First-principles data

HSE06 ΔSCF on r2SCAN+rVV10 geometries run on hydroxylated (-111) surface of monoclinic HfO2 with 2.3 terminal and 2.3 bridging OH groups per nm², surface Hf atom (bonded to 6 O, and to O of the adsorbate; 1.9 Å below the adsorbate-free surface's top heavy atom; one of 2 alike) beside intact adsorbed tricarbonyl(1,3-cyclohexadiene)ruthenium, at a coverage of 0.76/nm² (remark: its lab check passed, but had no case like this; less sure for a transition metal in a compound) finished: Hf 4f7/2 chemical shift referenced to the substrate's own Hf 4f7/2 line = 0.24 eV
r2SCAN+rVV10 with HSE06 band edges + a hydrogenic model with r2SCAN's band mass run on zinc-blende indium(III) antimonide, H_{i}, under the most favourable growth conditions for the dopant, Δμ_H = -0.71 eV relative to the elemental phase (remark: an unsure finite-size correction; not checked against measurements) finished: E_form at the VBM (q = 0) = 1.75 eV
HISS run on O vacancy with added N near the amorphous Al2O3/amorphous InGaZn4O7 interface, 6.4 Å deep in a-InGaZn4O7, measured from interface 1 (remark: one site in one model; a lower structure may be missing; includes a wider rearrangement of the stack; not checked against measurements) finished: E_b(N) at constant q = +2 (vs. free N atom, E_b > 0 means bound) = 2.48 eV, detachment energy of nitrogen as a free atom when the Fermi level lies at the valence band edge of amorphous InGaZn4O7 = 4.14 eV, energy required to remove the N atom to a free atom, with the Fermi level at midgap of amorphous InGaZn4O7 = 2.48 eV
r2SCAN + Boltzmann transport run on clean, atomically flat fcc Rh(100), 1×1 surface unit cell (remark: this method missed its lab check) finished: drift-momentum loss fraction 1 − p on electron scattering (specular = 0) = 0.425, resistivity increase due to surface scattering times film thickness, per surface, for thick films = 2.83 μΩ cm nm, 1 - p, unrelaxed (0 for a specular surface) = 0.435, Δρ·d per surface, thick-film limit, p = 0 = 6.66 μΩ cm nm
optB88-vdW//rev-vdW-DF2 run on reaction Al(CH3CH(CH2)CH3)3(g) + Ti(C6H6)2(g) → TiAl(s) + 21/8 CH3C(CH2)CH3(g) + 9/2 CH3CCH(g) (remark: this method missed its lab check, putting depositions too far uphill) finished: electronic energy of reaction = 9.11 eV, ΔG_rxn (200 °C, each gas at 1 bar) = 4.16 eV, ΔG_rxn (300 °C, each gas at 1 bar) = 3.22 eV, ΔG_rxn (400 °C, each gas at 1 bar) = 2.29 eV
ωB97X-D3(BJ) run on gas-phase ligand exchange WH2Cp2 + Al(CH3)3 → WH(CH3)Cp2 + AlH(CH3)2 finished: entropy of activation at 298 K with respect to the free reactants (singlet channel, 1 bar standard state) = -192.5 J/(mol K), ZPE contribution to ΔH‡ relative to the separated reactants on the singlet surface = 5.4 kJ mol⁻¹
scalar-relativistic Hartree-Fock run on B–Ga pair (neutral atoms, isolated), lowest-lying state found, central collision (b = 0), energy in the centre-of-mass frame (remark: not checked against measurements) finished: closest-approach distance at 1 eV = 1.594 Å, closest-approach distance at 3 eV = 1.475 Å, closest-approach distance at 10 eV = 1.267 Å, closest-approach distance at 30 eV = 1.001 Å, closest-approach distance at 100 eV = 0.721 Å, closest-approach distance at 300 eV = 0.524 Å
r2SCAN on r2SCAN+rVV10 geometries run on bare NiSi (010) substrate (Pnma axes, b < a, c), surface Si atom (bonded to 4 Ni and Si, and to Cl and Zr of the adsorbate; level with the adsorbate-free surface's top heavy atom) beside intact adsorbed ZrCl4, at a coverage of 0.89/nm² (remark: the thin slab distorts; the surface is metastable, as it has a lower form; a bond of the surface opens) finished: ground-state QTAIM charge of Si = 0.64 e, Bader charge on Si in the core-hole state, including the charge of the hole = -0.16 e